First-principles data

r2SCAN predicts that the neutral C self-interstitial (C_i) in C5HfSi4 in I-4 (40-atom cell) has a largest displacement of a host atom of 0.763 Å.